Formula & Space group & Method & Result \\
\hline
monoclinic Bi2 Cs1 K1 O4 & C2 & DFT-r2SCAN & electron mass (along b) 0.64 m_e; electron mass (at 19° from a) 0.72 m_e; electron mass (at 19° from the normal to the ab plane) 2.1 m_e \\
tetragonal B1 Ga8 Ir4 & I4$_1$/acd & DFT-r2SCAN & interband ε2 (3 eV) 18; interband ε2 (5 eV) 12 \\
triclinic C$_{34}$H$_{38}$N$_4$O$_2$ & P$\bar{1}$ & r2SCAN+rVV10 shifted to the HSE06 gap & refractive index at long wavelengths 2.18; electronic permittivity 4.73; birefringence at long wavelengths 1.269; birefringence at 589 nm 2.001; onset of direct absorption at 1 per μm 1.78 eV; calculated onset above band gap 0.04 eV \\
monoclinic Cu1 Y3 Zn3 & C2/m & DFT-r2SCAN & reflectance (450 nm) 47 %; reflectance (550 nm) 57 %; reflectance (633 nm) 60 %; reflectance (650 nm) 60 % \\
FeTiSbO6 & P42nm & r2SCAN+U & electron mass (in the ab plane) 12 m_e; electron mass (along c) 0.94 m_e \\
tetragonal Ag4 Al1 Sr2 Zn3 & P$\bar{4}$m2 & DFT-r2SCAN & reflectance (450 nm) 74 %; reflectance (550 nm) 80 %; reflectance (633 nm) 80 %; reflectance (650 nm) 80 % \\
rhombohedral Ba1 Cl6 Mo1 & R$\bar{3}$ & r2SCAN+U+rVV10 & electrons per atom (filled shells, Ba 5p) 6.0; band centre from the valence band top (filled shells, Ba 5p) -11.57 eV; electrons per atom (filled shells, Mo 4d) 4.4; electrons per atom (filled shells, Cl 3p) 5.5; band centre from the valence band top (filled shells, Cl 3p) -2.12 eV \\
rhombohedral Al1 Au6 Sr1 & R$\bar{3}$m & DFT-r2SCAN & volume 21.9 Å³/atom \\